Calculated properties

* Hf4SiC2 in No. 63: DFT-r2SCAN N(E_F) 0.33 per eV per atom
* Ca8RhZn2 in No. 12: DFT-r2SCAN N(E_F) 0.95 per eV per atom
* RhPdGa2 in P4/mmm: DFT-r2SCAN N(E_F) 0.37 per eV per atom
* CaAu2 in No. 194: DFT-r2SCAN N(E_F) 0.32 per eV per atom
* LaZrSe3 in Cmcm: r2SCAN+rVV10 N(E_F) 0.34 per eV per atom
* Mg3TiPt4 in P4/mmm: DFT-r2SCAN N(E_F) 0.40 per eV per atom
* Sr4PaNp3N8 in No. 166: DFT-r2SCAN N(E_F) 0.24 per eV per atom
* V2CoRh3 in No. 65: DFT-r2SCAN N(E_F) 0.66 per eV per atom
* MgGaBi2 in P4/mmm: r2SCAN+rVV10 N(E_F) 0.54 per eV per atom
* LaFeIn5 in P4/mmm: DFT-r2SCAN N(E_F) 0.35 per eV per atom
* LaCu9Zn2 in I41/amd: DFT-r2SCAN N(E_F) 0.45 per eV per atom
* YIrPdGe2 in No. 119: DFT-r2SCAN N(E_F) 0.49 per eV per atom
* BaZnAl2 in R3m: DFT-r2SCAN N(E_F) 0.49 per eV per atom
* LaY2MgO in No. 123: DFT-r2SCAN N(E_F) 0.69 per eV per atom
* Y4Cu2Ga5 in P2/m: DFT-r2SCAN N(E_F) 0.65 per eV per atom
* ScTiCoNi in No. 216: DFT-r2SCAN N(E_F) 0.97 per eV per atom